First-principles data

Formula	Case	Theory	Remark	Result
gaseous Ru(allyl)2(CO)2	name: bis(allyl)dicarbonylruthenium	ωB97X-D3(BJ)	-	Hirshfeld charge on Ru 0.33 e; Hirshfeld charge on each allyl ligand -0.11 e; q_Hirshfeld per CO ligand -0.05 e
bare Mo(110) slab	O atom (bonded to H and C, and to Mo of the surface) of intact adsorbed CF3COOH, coverage = 0.89/nm2	r2SCAN on r2SCAN+rVV10 geometries	-	Bader charge on O in the ground state -1.19 e; Q_Bader of O (final state, incl. core-hole charge) -0.83 e; adsorbate's uptake of Bader electrons in response to core ionisation (overstates the charge transfer) 0.52
a-InGaZnO4 with OH coverage of 6.9 nm⁻²	F atom (bonded to Ga of the surface; accepting an H bond from O) of reacted NF3 (split into FNO (with O from the slab, with no bond to the surface), F (on Ga and Zn) and F (on Ga)), coverage = 0.86/nm2	PBEsol ΔSCF on r2SCAN+rVV10 geometries	its lab check passed, but had no case like this; one small patch, and a learned potential made the glass; the surface is metastable, as it has a lower form; other products may be lower	F 1s XPS peak position on a binding-energy scale zeroed at the adsorbate-free surface's vacuum level and calibrated with one measured line 689.13 eV
amorphous HfO2 with 6.7×10¹⁴ OH/cm²	reaction [C2H5O]* + Hf(OtBu)4 → OtBu* + [C2H5O]Hf(OtBu)3 (Hf(OtBu)4 = tetrakis(tert-butoxo)hafnium) at a full inhibitor layer of ethanol (bound by EtOH + OH* → C2H5O* + H2O; 5.9 per nm²), 1.19 nm² supercell, gas pressure 10 Pa	transition-state theory on optB88-vdW//r2SCAN+rVV10	not checked against measurements; from a constrained structure, not a true saddle; in the adsorbed product the ligand only bridges to the surface; one patch of a glass that a learned potential made; the constraint may raise the top; with estimated vibrations	log10 of the rate constant of the reverse reaction in s⁻¹ at 250 °C 8.9